CdHgZnS₃ (112̄0) surface (P3m1), 8.2 Å thick; DFT-LDA; ionization potential: 6.01 eV
wurtzite indium antimonide (101̄0) surface, 12.1 Å thick; GGA-PBE; ionization potential: 4.55 eV [expt.: InSb (F-43m): ionisation energy 4.8 eV (photoemission threshold)]
Mg4ZnO5 (C2/m), (100) surface, 4.3 Å film; GGA-PBEsol; ionization potential: 4.38 eV
PtS2 (P-3m1), sheet, 2 layers; PBE+D3(BJ); ionization potential: 5.51 eV
YInN₂ (100) surface (P4/nmm), 3.4 Å thick; GGA-PBE; ionization potential: 4.07 eV
ordered WS₁.₅Se₀.₅ (Pm), atomically thin sheet, 1-layer; PBE+D3(BJ); ionization potential: 5.50 eV
Bi₂Sb₄Se₆Te₃, atomically thin sheet; PBE+D3(BJ); ionization potential: 5.48 eV
ZrO₂ (zirconium dioxide) (Pca2₁), (100) surface plane, 5.3 Å thick; PBE0@PBE; ionization potential: 8.89 eV
LiMgN (lithium magnesium nitride), (101)-cut slab, film thickness ~12 Å; GGA-PBE; ionization potential: 3.18 eV
HfSSe, atomically thin sheet; GGA-PBE; ionization potential: 5.82 eV
CdZnSSe (010) surface (Pmc2₁), 7.0 Å thick; HSE06@PBE; ionization potential: 6.41 eV
MgO (magnesium oxide) (Fm3̄m), (001) surface plane, 12.7 Å thick; HSEsol; ionization potential: 6.45 eV [expt.: MgO (Fm-3m): ionisation energy 6.7 eV (MIES)]